Computed values

otherwise clean GaN(10-10) under +1.5% in-plane strain, reaction CH3* + H* → CH4(g) (recombinative desorption) at two bonded surface atoms (Ga-CH3 and N-H), cell cross-section 1.35 nm² parallel to the surface | ωB97M-V//r2SCAN+rVV10 (remark: not checked against measurements) | net reaction energy to the desorbed, separated products: 1.71 eV | ΔE(ads. products), pre-desorption reaction energy: 1.43 eV | desorption energy of the gaseous product: 0.28 eV
fluorosilicate glass (SiOF) with 7% F (modelled as Si36F8O68), reaction Si-O + HBr → Si-Br + H-O of one molecule with one Si-O bond, lowest found in a search over such bonds | rev-vdW-DF2 on r2SCAN+rVV10 geometries (remark: the same calculation in r2SCAN+rVV10 missed its lab check on reaction energies; the glass is a bond-switching model) | E(product) − E(empty glass) − E(free molecule): -0.27 eV
the reaction SiCl2I* → SiClI* + Cl* on Co/Si-terminated CoSi2(110) | RPBE//rev-vdW-DF2 (remark: not checked against measurements) | reaction energy with each species adsorbed separately: 0.21 eV
the reaction cyclo[C(CH(CH3)2)CHCHC(CH3)(O)CHCH]* + O* → cyclo[C(C(CH3)2)CHCHC(CH3)(O)CHCH]* + OH* on Ru(10-11) | RPBE//rev-vdW-DF2 (remark: not checked against measurements) | reaction energy with each species adsorbed separately: 0.50 eV
loss of one H atom from adsorbed RuH2(PF3)2 to the Al/Ru-terminated RuAl(110) surface, leaving RuH(PF3)2* and H* | RPBE//rev-vdW-DF2 (remark: this method puts whole depositions too far uphill; a bond is so stretched that an adsorbate may be little more than its pieces; a ligand is bound by another atom than usual) | reaction energy with each species adsorbed separately: -0.05 eV
reaction Zr(MeCp)* → Zr(cyclo[C(CH2)CHCHCHCH])* + H* on Al-terminated D023-ZrAl3(110) | r2SCAN+rVV10//rev-vdW-DF2 (remark: this method puts whole depositions too far uphill) | reaction energy with each species adsorbed separately: 0.26 eV
the reaction Mo(CH3C(CH2)(CH3)N)((CH3)3CN)(N(CH3)2)2* → Mo((CH3)3CN)(N(CH3)2)2* + CH3C(CH2)(CH3)N* on Mo/N-terminated β-Mo2N(001) | rev-vdW-DF2 (remark: this method puts whole depositions too far uphill) | reaction energy with each species adsorbed separately: 0.00 eV
Ni(CH3)Cl* + H* → NiCl* + CH4* step on the (111) surface of Ni | r2SCAN+rVV10//rev-vdW-DF2 (remark: this method puts whole depositions too far uphill) | reaction energy with each species adsorbed separately: 0.30 eV
amorphous Hf2Si2O5N2, reaction Hf-O + H2 → Hf-H + H-O of one molecule with one Hf-O bond, at one 2.17 Å bond picked as typical, with the attacked Hf bonded to 6 O and 1 N, and the leaving O to 1 Si and 2 Hf at angles of 98° and 121° to the bond | rev-vdW-DF2 on r2SCAN+rVV10 geometries (remark: the same calculation in r2SCAN+rVV10 missed its lab check on reaction energies; a learned potential made the glass; other bonds change too; the search is unsure in glasses with a metal; the attacked bond doesn't fully break) | E(product) − E(empty glass) − E(free molecule): 1.86 eV
decomposition of surface-bound CH3CH2I to surface-bound CH2CH2I and H on Ir(111) with 7.8 coadsorbed Cl atoms per nm², 1.03 nm² of surface per periodic cell | rev-vdW-DF2 (remark: not checked against measurements; the search may have missed a lower arrangement of the layer) | reaction energy with each species adsorbed separately: 1.01 eV
reaction Hf(cyclo[CCHCHCHCH])(Cp)* → Hf(Cp)* + cyclo[CCHCHCHCH]* on Si-terminated HfSi(210) (axes b < c < a) | rev-vdW-DF2 (remark: this method puts whole depositions too far uphill) | reaction energy with each species adsorbed separately: 0.30 eV
the reaction Al(CH3)2Cl* → Al(CH3)2* + Cl* on Rh(100) | RPBE//rev-vdW-DF2 (remark: this method puts whole depositions too far uphill) | reaction energy with each species adsorbed separately: -0.12 eV
reaction Ni(CH3CH(CH2)NC(CH3)NCH(CH3)CH3)* → Ni* + CH3CH(CH2)NC(CH3)NCH(CH3)CH3* on Ni/Si-terminated NiSi(010) (axes b < a < c) | optB88-vdW//rev-vdW-DF2 (remark: this method puts whole depositions too far uphill) | reaction energy with each species adsorbed separately: -0.03 eV
a-Si2N2O (1.7 NH2 nm⁻², 3.4 OH nm⁻², 3.4 NH nm⁻²), etch step (*N)(*O)2Si(OH) + H2O(g) + H2O(g) → (*N)(*O)Si(OH)2 + *OH + H2O(g) (H2O breaking the Si-O back bond, with a second H2O as the proton's relay), at the Si atom initially coordinated to three O at 1.62, 1.63 and 1.63 Å and one N at 1.71 Å, breaking the 1.63 Å bond, 1.18 nm² supercell | RPBE//r2SCAN+rVV10 (remark: not checked against measurements; its edge-sharing tetrahedra may be unusually reactive; one patch of a glass that a learned potential made; one site of one small amorphous model; the surface is metastable, as it has a lower form) | reaction energy ΔEr (free reactants → free products): 0.57 eV | reaction energy from separated reactants to adsorbed products: 0.10 eV
SiHCl3* → SiHCl2* + Cl* on Co-precovered Co/Si-terminated CoSi(100) (20.5 Co/nm²), 1.17 nm² of surface per periodic cell | r2SCAN+rVV10//rev-vdW-DF2 (remark: not checked against measurements; the energy of spin polarization is rev-vdW-DF2's; it may split as it lands; an adsorbed state may be short-lived; the slab's lower magnetic state isn't used) | reaction energy with each species adsorbed separately: -2.83 eV
clean alpha-Al2O3 (1-102), etch step (*Cl)2(*O)2AlCl → the surface without it + AlCl3(g) (AlCl3 leaving; once the site has reacted with 3 HCl), computational cell spanning 1.22 nm² in the surface plane | RPBE//r2SCAN+rVV10 (remark: not checked against measurements; other bonds change too) | rxn energy (to sep. products): 1.29 eV
(101)-oriented α-cristobalite SiO2 with 4.9 single surface silanol groups per square nanometer, etch step (*NH)SiF2(CH3) + HF(g) + NH3(g) → *NH2 + NH3(g) + SiF3(CH3)(g) (HF breaking the last Si-N back bond, with NH3 as the proton's relay), computational cell spanning 1.63 nm² in the surface plane | HSE06-D3(BJ)//r2SCAN+rVV10 with a ωB97M-V cluster correction (remark: not checked against measurements) | reaction energy ΔEr (free reactants → free products): -0.42 eV | reaction energy from separated reactants to adsorbed products: -1.24 eV
TiN(100) surface, no adsorbates or surface termination groups, reaction InMe2* → InMe* + Me* (further dissociation; following InMe3 → InMe2* + Me*; the grafted In is bonded to one N of the surface), cell cross-section 1.16 nm² parallel to the surface | r2SCAN+rVV10 (remark: not checked against measurements; its electronic state is in doubt; the reference surface relaxed to a lower form) | energy of reaction: 0.08 eV
uncovered AlN (10-10) crystal face, etch step SF4(g) → 2 F (each on 1 Al) + SF2 (on 1 N), with the surface's Al-N formed, and Al-N parted (SF4 breaking its S-F bond), computational cell spanning 0.93 nm² in the surface plane | rev-vdW-DF2//r2SCAN+rVV10 (remark: not checked against measurements; crowded by its periodic images) | energy of reaction (infinitely separated reactants to product): -5.58 eV
HCN(ads) → CN(ads) + H(ads) on Mo3Si(110) (Si termination, Si precoverage 17.7 nm⁻²), 1.35 nm² of surface per periodic cell | r2SCAN+rVV10//rev-vdW-DF2 (remark: not checked against measurements; the surface itself rearranges; the layer rearranges into a lower form than its reference; the search may have missed a lower arrangement of the layer) | reaction energy with each species adsorbed separately: 0.66 eV
reaction SiN(CH3)2* + H* → HN(CH3)2* + Si* on Si/Ti-terminated Ti5Si3(0001) | rev-vdW-DF2 (remark: not checked against measurements; the program warned about an electronic state) | reaction energy with each species adsorbed separately: 1.32 eV
CH3C(CH3)NH_ads → CH3C(CH3)N_ads + H_ads on aluminum-terminated Ni2Al3(10-11) | RPBE//rev-vdW-DF2 (remark: not checked against measurements) | reaction energy with each species adsorbed separately: 0.01 eV
adsorbate-free Pt(111), reaction C5H5* + H* → CpH (ligand's removal by adsorbed hydrogen; following CpH → C5H5* + H*), cell cross-section 1.07 nm² parallel to the surface | RPBE//r2SCAN+rVV10 (remark: not checked against measurements; its electronic state is in doubt) | net reaction energy to the desorbed, separated products: 0.66 eV | ΔE(ads. products), pre-desorption reaction energy: -0.06 eV | desorption energy of the gaseous product: 0.73 eV
reaction Ta(N(CH3)2)5(NH)* → Ta(HN(CH3)2)(N(CH3)2)4N* on N-terminated ε-TaN(10-11) | optB88-vdW//rev-vdW-DF2 (remark: this method puts whole depositions too far uphill) | reaction energy with each species adsorbed separately: -0.17 eV
the reaction cyclo[CH2CH2CH2CH2CH2CH]* → cyclo[CH2CH2CH2CH2CHCH]* + H* on Si-terminated Mo5Si3(110) | optB88-vdW//rev-vdW-DF2 (remark: not checked against measurements) | reaction energy with each species adsorbed separately: -0.38 eV
reaction SiH3CH3* → CH3* + SiH3* on Si-terminated MnP-type RhSi(011) (axes b < a < c) precovered with 4.4 PF3 per nm², 1.58 nm² of surface per periodic cell | rev-vdW-DF2 (remark: not checked against measurements) | reaction energy with each species adsorbed separately: -0.28 eV
AlH3Cl + NiCl → AlH2Cl + NiHCl reaction with all species adsorbed on Al-terminated NiAl(100) | optB88-vdW//rev-vdW-DF2 (remark: this method puts whole depositions too far uphill) | reaction energy with each species adsorbed separately: -0.14 eV
the reaction RhF4* → RhF3* + F* on Al/Rh-terminated RhAl(110) precovered with 7.9 C per nm², 1.01 nm² cell | rev-vdW-DF2 (remark: this method puts whole depositions too far uphill; the surface itself rearranges; the layer rearranges into a lower form than its reference; a bond is so stretched that an adsorbate may be little more than its pieces; an adsorbed state may be short-lived; the layer rearranges into a higher form than its reference, and a lower one may exist; the layer has a lower arrangement that the search missed; may include a further rebuilding of the surface; the layer is metastable) | reaction energy with each species adsorbed separately: -1.86 eV
otherwise clean Ge(001)-2×1, strained by −3.0% in its plane, reaction PH2* → PH* + H* (decomposition of an adsorbed fragment; the group's H moves to a surface Ge atom that is two bonds from its site, and its P atom bonds to a surface Ge atom that is two bonds from its site) at the two atoms of one dimer (Ge-PH2 and Ge-H), 2.41 nm² cell | RPBE//r2SCAN+rVV10 (remark: not checked against measurements) | energy of reaction: 0.52 eV | best-site reaction energy to the product, among the sites sampled: 0.08 eV
surface reaction HCOOH_ads → COOH_ads + H_ads on Mo(321) with 3.6 × 10¹⁴ cm⁻² of preadsorbed N(CH3)2, 1.11 nm² of surface per periodic cell | rev-vdW-DF2 (remark: not checked against measurements) | reaction energy with each species adsorbed separately: -0.84 eV
the reaction Al(CH3CH(CH2)CH3)I* → AlI* + CH3CH(CH2)CH3* on Al/Cu-terminated θ-CuAl2(101) | RPBE//rev-vdW-DF2 (remark: this method puts whole depositions too far uphill) | reaction energy with each species adsorbed separately: -0.05 eV
Cl-terminated Si0.5Ge0.5(100)-(2×1) with one Cl per dimer atom, etch step (*Si)GeCl3 → *SiCl + GeCl2(g) (GeCl2 leaving; once the site has reacted with 2 HCl), initial-state bond distances at the Ge site: 2.15, 2.15 and 2.15 Å to Cl, 2.43 Å to Si, with two of these bonds (2.15, 2.43 Å) breaking, surface cell of 1.22 nm² | r2SCAN+rVV10 (remark: not checked against measurements; includes the strain of a crowded layer; may include the relief of strain in an etched pit; one random arrangement of the alloy) | ΔE (adsorbed products, before desorption): -0.12 eV